DFT results

formula; system; theory; remark; core-level Ir 4f7/2 binding energy (from the Fermi level, calibrated to one measured line) [eV]; core-level Ir 4f7/2 binding-energy shift (relative to the substrate's own line) [eV]
Ir(111)-(2×2) with 0.25 ML of O in fcc sites; "surface Ir atom (bonded to 9 Ir, and to Ru of the adsorbate; 1.2 Å below the adsorbate-free surface's top heavy atom; one of 2 alike) beside the adsorbed product of the step Ru(EtCp)2 → Ru(EtCp)* + EtCp*, at a coverage of 0.98/nm²"; RPBE ΔSCF on r2SCAN+rVV10 geometries; "its lab check passed, but had no case like this; the product may have lower forms"; 60.33; -0.48